PBEsol run on La2Y2Sn2O [I4/mmm], neutral Sn vacancy, 35-atom cell, from the pure elements finished: E_form = 3.5 eV
r2SCAN run on NaLiBe2As2 [P-3m1], neutral Na vacancy, 54-atom cell, from the pure elements (remark: doubtful) finished: E_form = 2.2 eV
HSE06 run on Ag1 Ga2 In1 [P4/mmm], neutral In-on-Ag antisite defect, 32-atom supercell, elemental reference states (remark: doubtful: it includes the strain energy of another functional's geometry) finished: E_form = 0.2 eV
PBEsol run on Ir1 O6 Ru1 Sr1 [P312], neutral H at an interstitial site, 27-atom supercell, elemental reference states finished: E_form = -0.8 eV
PBEsol run on Al3 Ge2 Hf3 Pt1 [P31m], neutral Pt-on-Hf antisite defect, 27-atom supercell, elemental reference states finished: E_form = 0.8 eV
PBEsol run on Cu2 Si1 [P-62m], neutral Cu monovacancy (12-fold site), supercell of 27 atoms, under silicon-rich conditions finished: E_form = 0.2 eV
r2SCAN run on YPdGa2Al4 [P4/mmm], neutral Ga interstitial, 32-atom cell, from the pure elements finished: E_form = 2.2 eV
SevenNet-l3i5 (machine-learned potential) run on Mo1 Pt4 Rh4 [I4/mmm], neutral Pt monovacancy, 27-atom supercell, elemental reference states finished: E_form = 1.3 eV
PBEsol run on Sr2SnO4 [Pbam], neutral Sn vacancy, 28-atom cell, from the pure elements (remark: doubtful) finished: E_form = 10.9 eV
r2SCAN+D3(BJ)-ATM run on Ge4 Pd2 Sc3 [C2/m], neutral H at an interstitial site, 27-atom supercell, elemental reference states finished: E_form = 0.3 eV
PET-OMAD-S+D3(BJ) (machine-learned potential) run on Se1 Te5 Zn6 [Pm], neutral Zn monovacancy (site 1 of 6), 24-atom supercell, elemental reference states finished: E_form = 2.2 eV
HSE06 run on Cs2 Pb1 Sn2 Te4 [C2/m], neutral Sn-on-Te antisite defect (5-fold site), 27-atom supercell, elemental reference states finished: E_form = 2.5 eV
HSE06 run on Ca2OsInO6 [P21/c], neutral O vacancy (next to 1 Ca, 1 In and 1 Os), 40-atom cell, from the pure elements (remark: not the ground state; doubtful: it includes the strain energy of another functional's geometry) finished: E_form = 4.5 eV
r2SCAN run on P3 Pd4 Sb1 Sr2 [P-4m2], neutral Pd monovacancy (site 3 of 3), 30-atom supercell, elemental reference states finished: E_form = 0.8 eV
PBEsol run on C4 N4 Nb5 Zr3 [P1], neutral N monovacancy (site 1 of 4), 32-atom supercell, elemental reference states finished: E_form = 2.6 eV
r2SCAN run on Ag4 As3 Ba2 Bi1 [P-4m2], neutral Ag monovacancy (site 1 of 3), 30-atom supercell, elemental reference states finished: E_form = 0.7 eV
r2SCAN+rVV10 run on Nb1 S8 Zr3 [R-3m], neutral S monovacancy (next to 3 Zr), 24-atom supercell, elemental reference states (remark: doubtful: it includes the strain energy of another functional's geometry) finished: E_form = 4.1 eV
optPBE-vdW run on Cs2MnF2Cl4 [I4/mmm], neutral H interstitial, 36-atom cell, from the pure elements (remark: doubtful: it includes the strain energy of another functional's geometry) finished: E_form = 2.2 eV
r2SCAN run on Cr1 Ga1 Ni14 [P4/mmm], neutral Ga-on-Ni antisite defect (site 3 of 5), 32-atom supercell, elemental reference states finished: E_form = -0.9 eV
r2SCAN+rVV10 run on ScInN2 [P4mm], neutral In vacancy (site 1 of 3), 48-atom cell, from the pure elements (remark: doubtful: it includes the strain energy of another functional's geometry) finished: E_form = 5.1 eV
HSE06 run on Cu14 In1 Zn1 [P4/mmm], neutral Cu monovacancy (site 1 of 5), 32-atom supercell, elemental reference states (remark: doubtful: it includes the strain energy of another functional's geometry) finished: E_form = 1.1 eV
HSE06 run on Ir1 Li1 Si1 Ti1 [F-43m], neutral Li monovacancy, 64-atom supercell, elemental reference states (remark: doubtful: it includes the strain energy of another functional's geometry) finished: E_form = 1.3 eV
PBEsol run on Au2 Rh1 Y1 [I4/mmm], neutral native Rh interstitial, 36-atom supercell, elemental reference states finished: E_form = 3.8 eV
MACE-MPA-0 (machine-learned potential) run on As4 In6 P1 Sb1 [P3m1], neutral As monovacancy (site 2 of 4), 36-atom supercell, elemental reference states finished: E_form = 2.0 eV